Compound; Symmetry; Case; Theory; Remark; Result
cubic BN; -; substitutional carbon impurity at the nitrogen site, charge 0, spin 1/2, about C3v symmetry, nucleus: B with 1 C at 1.56 Å and 3 N at 1.56 to 1.59 Å, 1.56 Å from the atom with the most spin, mean of 3 alike; r2SCAN on HSE06 geometries; in a test radical the isotropic part was over 25% off the all-electron value; "¹¹B isotropic HFCC -11.3 MHz; b(¹¹B) (A∥ = a + 2b) 2.39 MHz"
Si; -; pair made of chromium in an interstitial position and substitutional boron, charge 0, spin 5/2, about C3v symmetry, nucleus: B with 4 Si at 2.07 to 2.17 Å and 1 Cr at 2.25 Å, part of the defect, 2.25 Å from the atom with the most spin; r2SCAN on HSE06 geometries; in a test radical the isotropic part was over 25% off the all-electron value; "¹¹B isotropic HFCC -4.58 MHz; b(¹¹B) (A∥ = a + 2b) 0.73 MHz"
beta-Si3N4; P63/m; B on Si's site, charge 0, spin 1/2, about Cs symmetry, nucleus: B with 4 N at 1.57 to 1.74 Å, part of the defect, 1.74 Å from the atom with the most spin; PBEsol on HSE06 geometries; -; "¹¹B isotropic HFCC -9.10 MHz; b(¹¹B) (A∥ = a + 2b) 1.09 MHz; nuclear quadrupole coupling constant of ¹¹B 0.93 MHz; net spin within the atom's Voronoi cell -0.007 electrons"
alpha-quartz SiO2; P3_221; substitutional boron impurity at the silicon site, charge 0, spin 1/2, about C1 symmetry, nucleus: B with 3 O at 1.37 Å, part of the defect, 2.39 Å from the atom with the most spin; HSE06 hybrid DFT; in a test radical the isotropic part was over 25% off the all-electron value; "¹¹B isotropic HFCC -0.19 MHz; b(¹¹B) (A∥ = a + 2b) 1.39 MHz"
AlN (aluminum nitride); -; pair made of an aluminum monovacancy and a substitutional boron impurity at the aluminum site, charge 0, spin 3/2, about C1 symmetry, nucleus: B with 4 N at 1.59 to 1.67 Å, part of the defect, 1.59 Å from the atom with the most spin; r2SCAN on HSE06 geometries; in a test radical the isotropic part was over 25% off the all-electron value; "¹¹B isotropic HFCC -8.75 MHz; b(¹¹B) (A∥ = a + 2b) 0.83 MHz"
GaN (gallium nitride); -; substitutional boron impurity at the gallium site, charge +1, spin 1/2, about C3v symmetry, nucleus: B with 3 N at 1.53 Å, part of the defect, 2.75 Å from the atom with the most spin; HSE06 hybrid DFT; in a test radical the isotropic part was over 25% off the all-electron value; "¹¹B isotropic HFCC -0.30 MHz; b(¹¹B) (A∥ = a + 2b) 0.67 MHz"
4H-SiC; -; pair made of a substitutional boron impurity at the silicon site and a substitutional boron impurity at the silicon site, 4H polytype, charge -1, spin 1/2, on the hexagonal site of Si and the hexagonal site of Si, about C1 symmetry, nucleus: B with 3 C at 1.65 to 1.66 Å, part of the defect, 2.5 Å from the atom with the most spin; HSE06 hybrid DFT; in a test radical the isotropic part was over 25% off the all-electron value; "¹¹B isotropic HFCC -3.70 MHz; b(¹¹B) (A∥ = a + 2b) 3.18 MHz"